Computed values

Sr4Ga3Ge (Pmm2), Ca substituting for Sr (next to 5 Ga and 2 Ge), 1 in 16 / r2SCAN+SOC (remark: doubtful: it includes the strain energy of another functional's geometry) / substitution energy: 0.0 eV